{"formula": "gaseous LuMe2", "case": "name: dimethyllutetium", "xc": "ωB97M-V//ωB97X-D3(BJ)", "remark": "not checked against measurements", "vertical IP [eV]": 5.99, "adiabatic ionisation potential (AIP) [eV]": 5.92, "vertical first electron affinity [eV]": 0.90, "electron affinity E(optimized neutral) − E(optimized anion) [eV]": 0.97, "VDE of the anion [eV]": 0.97}
{"formula": "the gas-phase dissociation RhH(PF3) → Rh(PF3) + H", "xc": "r²SCAN-D4//ωB97X-D3(BJ)", "remark": "not checked against measurements", "0 K bond dissociation energy [eV]": 2.88}
{"formula": "interstitial B at the Σ5 (210)[001] symmetric tilt grain boundary in CsCl-type RuAl", "case": "0.84 solute atoms per nm²", "xc": "GGA-PBEsol", "remark": "not checked against measurements", "lowest segregation energy relative to the same kind of site in bulk RuAl (negative if bound) [eV]": -1.34}
{"formula": "isolated neutral Mg–Pt diatomic system", "case": "lowest state found, E(AB) − E(A) − E(B)", "xc": "scalar-relativistic LDA", "remark": "not checked against measurements; lacks spin-orbit coupling, which matters here", "E_int at R = 0.9 Å [eV]": 169.9, "E_int at R = 1 Å [eV]": 107.1, "E_int at R = 1.1 Å [eV]": 67.55, "E_int at R = 1.2 Å [eV]": 42.09, "E_int at R = 1.3 Å [eV]": 25.86, "E_int at R = 1.4 Å [eV]": 15.43}
{"formula": "NiAl", "sg": "Pm3̄m", "case": "bound C–vacancy pair, with the vacancy on the Al site,, C next to 5 Ni and 1 Al, host Ni displaced off the lattice sites, including the vacancy's formation, C taken from diamond, removed Al referred to the pure element", "xc": "PBEsol on rescaled r²SCAN geometries", "remark": "not checked against measurements", "dissolution energy neglecting zero-point vibrations [eV]": 3.91}
{"formula": "a-Si₃N₄ with 4.3 NH₂/nm² and 4.3 NH/nm²", "case": "reaction N-H* + LaCp3 → N-La(C5H5)2* + CpH (LaCp3 = tris(cyclopentadienyl)lanthanum), A = 1.16 nm², P = 10 Pa", "xc": "transition-state theory on HSE06-D3(BJ)//r²SCAN+rVV10", "remark": "r2SCAN+rVV10 missed its lab check on sticking probabilities; crowded by its periodic images; its edge-sharing tetrahedra may be unusually reactive; one patch of a glass that a learned potential made; the slab has a lower form", "Arrhenius parameter E_a for the rate constant from the adsorbed state at 250 °C [eV]": 0.86, "log10 of the rate constant from the adsorbed state in s⁻¹ at 250 °C": 5.0, "log10 of the reverse rate constant in s⁻¹ at 250 °C": 9.8, "log10 of the reactive sticking probability at 250 °C": 0.0}
{"formula": "SrTiO₃–CaTiO₃ perovskite superlattice with (001) orientation", "case": "1 and 1 cation planes in turn, stress-free, space group Pmc21, pseudocubic axes a ≤ b", "xc": "r²SCAN+rVV10", "remark": "not checked against measurements", "unit-cell edge length a [Å]": 3.865, "cell length b [Å]": 3.865, "c lattice parameter [Å]": 3.848, "unit-cell volume per formula unit (V/Z) [Å3]": 57.48, "mean angle subtended at a shared anion by adjacent octahedral cations [degrees]": 161.1, "maximum deviation of the cell angles from 90° [degrees]": 0.2}
{"formula": "amorphous HfO2 with 6.7 OH per nm²", "case": "bis(cyclopentadienyl)dimethylhafnium adsorbed on a full inhibitor layer of bis(dimethylamino)dimethylsilane (bound by SiMe2(NMe2)2 + H* → SiC4H12N* + C2H7N; 1.7 per nm²), 1.19 nm² cell, gas at 10 Pa", "xc": "transition-state theory on HSE06-D3(BJ)//r²SCAN+rVV10", "remark": "not checked against measurements; one patch of a glass that a learned potential made; with estimated vibrations", "log10 θ_eq of the intact molecule at 250 °C, neglecting reactions": -7.7}
{"formula": "reaction Si(CH3)2(N(C(CH3)(NCH3))(CH3))* → Me-amd* + Si(CH3)2* on Ni(111)", "case": "Me-amd: N,N'-dimethylacetamidinate", "xc": "r²SCAN+rVV10//rev-vdW-DF2", "remark": "not checked against measurements", "reaction energy with each species adsorbed separately [eV]": -0.05}
{"formula": "interstitial O in amorphous In-Ga oxide (In:Ga = 1:1)", "case": "charge -1, with O bonded to Ga at 2.03 Å, Ga at 2.06 Å, In at 2.12 Å", "xc": "r²SCAN", "remark": "a learned potential made the glass", "Bader effective charge of that O [e]": -0.97}
{"formula": "methylated amorphous SiO2 (a model of SiOCH), with 2.8 Si-CH3 and 1.4 OH per nm²", "case": "reaction O-H* + SiH2I2 → O-SiHI2* + H2, 1.45 nm² cell, gas at 10 Pa", "xc": "transition-state theory on rev-vdW-DF2//r²SCAN+rVV10", "remark": "this method missed its lab check on sticking probabilities; one patch of a glass that a learned potential made; the slab may have a lower form; with estimated vibrations", "log10 of the net rate per site in s⁻¹ at 150 °C, ignoring competing reactions": -12.9, "log10 of the net rate per site in s⁻¹ at 250 °C, ignoring competing reactions": -10.8, "log10 of the net rate per site in s⁻¹ at 350 °C, ignoring competing reactions": -9.4, "log10 of the net rate per site in s⁻¹ at 450 °C, ignoring competing reactions": -8.3}
{"formula": "SiO₂-covered Si₃N₄", "case": "Si atom (bonded to 4 N at 1.71 to 2.03 Å; 2.7 Å from the defect's centre; 2.1 Å into the amorphous Si3N4 from the interface) at an O vacancy (charge +2; 0.4 Å into the amorphous Si3N4 from the interface) in a stack", "xc": "r²SCAN ΔSCF on HSE06 geometries", "remark": "atoms' shifts narrowly missed their lab check; one small model of the interface; the frozen core made Si's shifts 12% too large in test molecules", "defect-induced shift in the Si 2p binding energy of the same atom [eV]": 1.21}
{"formula": "the reaction Al(CH3CH(CH2)CH3)Br2* → AlBr2* + CH3CH(CH2)CH3* on Al-terminated Al3Ta(110)", "xc": "harmonic transition-state theory on optB88-vdW//rev-vdW-DF2", "remark": "the same calculation in rev-vdW-DF2 missed its lab check on barriers", "decadic logarithm of the forward rate coefficient in s⁻¹ at 200 °C": 6.6, "decadic logarithm of the forward rate coefficient in s⁻¹ at 300 °C": 7.7, "decadic logarithm of the forward rate coefficient in s⁻¹ at 400 °C": 8.4, "base-10 logarithm of the per-site reverse rate constant in s⁻¹ at 300 °C and unit coverages": 11.8, "log10 of the reactive sticking coefficient at 300 °C": 0.0}
{"formula": "one Na atom on suspended single-layer 1H-WS₂ with two vertically aligned S vacancies, one per face", "xc": "RPBE on r²SCAN+rVV10 geometries", "remark": "the same calculation in r2SCAN+rVV10 missed its lab check", "binding energy at the most stable site, relative to the free atom (positive = bound) [eV]": 1.61, "transition-state energy for penetration relative to the free atom [eV]": 6.14, "energy at the most stable site relative to an adatom on the pristine sheet [eV]": -1.20, "transition-state energy for passing through the sheet, relative to an adatom on the pristine sheet [eV]": 6.55}
{"formula": "bare W(110) slab", "case": "reaction Ru(cymene)(chd) → RuC16H20* + H* + H* (in which further bonds part too; Ru(cymene)(chd) = (1,3-cyclohexadiene)(p-cymene)ruthenium), A = 1.13 nm² per cell", "xc": "optB88-vdW//r²SCAN+rVV10", "remark": "r2SCAN+rVV10 missed its lab check on barriers; from a constrained structure, not a true saddle", "ΔE_TS (vs. separated reactants) [eV]": -3.02}
{"formula": "interstitial H in non-crystalline Ga-Zn oxide of metal ratio Ga:Zn = 2:1", "xc": "HSE06 (relaxed in HSE06)", "remark": "a learned potential made the glass; not checked against measurements", "site-to-site standard deviation of the minimum single-hop proton migration barrier to another O, q = +1 [eV]": 0.36, "σ_sites of the minimum single-hop barrier for H moving from a metal to a hydroxyl, q = -1 [eV]": 0.45}
{"formula": "Co_1 on Cu(100)", "xc": "r²SCAN+rVV10", "remark": "this method missed its lab check on barriers", "ΔE_hop, easy direction [eV]": 0.624, "adatom–substrate atom exchange barrier [eV]": 0.934}
{"formula": "TiN(100) (clean surface)", "case": "reaction Mo(C6H6)2 → C12H11Mo* + H* (by C-H scission, on the surface's metal atoms) at a full inhibitor layer of aniline (bound by aniline → C6H6N* + ½ H2; 4.5 per nm²), A = 1.78 nm², P = 10 Pa", "xc": "transition-state theory on optB88-vdW//r²SCAN+rVV10", "remark": "not checked against measurements; a spectator ligand has slipped on or left its metal; a structure isn't fully relaxed; with estimated vibrations", "log10 of the reactive sticking probability at 250 °C": -37.5}
{"formula": "Si-terminated PtSi(011) surface with adsorbed P atoms (lattice axes b < a < c)", "case": "in-plane cell area 1.58 nm²", "xc": "r²SCAN+rVV10//rev-vdW-DF2", "remark": "not checked against measurements; the surface itself rearranges", "mean energy of formation per adsorbate from PH₃(g) and H₂(g) at 12.7 per nm² [eV]": -0.37, "mean energy of formation per adsorbate from PH₃(g) and H₂(g) at 15.2 per nm² [eV]": -0.25}
{"formula": "gaseous MoCp(allyl)(CO)", "case": "name: (allyl)(carbonyl)(cyclopentadienyl)molybdenum", "xc": "ωB97X-D3(BJ)", "remark": "a ground state's spin is unsure", "zero point energy (ZPE) [eV]": 4.501}
{"formula": "amorphous Si₄₄N₆₂H₂₆ (a model of SiN:H at 20 at.% H concentration)", "case": "reaction Si-H + HF → Si-F + H2 of one molecule with one Si-H bond, for the bond with the lowest-energy transition state found", "xc": "r²SCAN+rVV10", "remark": "barely checked against measurements; the glass is a bond-switching model; probably about 0.2 eV too low, to judge by coupled cluster on molecules", "activation barrier ΔE‡ referenced to the molecule's most stable precursor state at the bond [eV]": 1.27}
{"formula": "the reaction CHC(C)C* → CHCC* + C* on Ru(10-15)", "xc": "harmonic transition-state theory on RPBE//rev-vdW-DF2", "decadic logarithm of the forward rate coefficient in s⁻¹ at 200 °C": 6.6, "decadic logarithm of the forward rate coefficient in s⁻¹ at 300 °C": 7.8, "decadic logarithm of the forward rate coefficient in s⁻¹ at 400 °C": 8.6, "base-10 logarithm of the per-site reverse rate constant in s⁻¹ at 300 °C and unit coverages": -3.4}
{"formula": "bare Mo(110)", "case": "ordered monolayer of the carboxylic acid C3H6O2 (R-COOH → RCOO* + ½ H2, R = ethyl), 4.09 molecules per nm², 2 per cell", "xc": "rev-vdW-DF2", "remark": "this kind of calculation missed its lab check; a carboxylate has bent over, and binds through its carbon too", "molecular layer thickness, taken as the vertical distance from the uncoated surface's top atom to the layer's top atom, H not counted [Å]": 4.0}
{"formula": "hydroxylated monoclinic ZrO₂(1̄11) surface with a bridging OH density of 4.5 nm⁻²", "case": "reaction O-H* + AlMe2Cl → O-AlMeCl* + CH4 (first ligand exchange), A = 1.33 nm² per surface cell", "xc": "r²SCAN+rVV10", "remark": "not checked against measurements", "binding energy before reaction (negative if bound) [eV]": -2.60, "reaction energy with both reactants and products at infinite separation [eV]": -3.53, "energy of reaction from isolated reactants to adsorbed products, before any product desorbs [eV]": -3.64, "ΔE_des of the gaseous product [eV]": 0.12}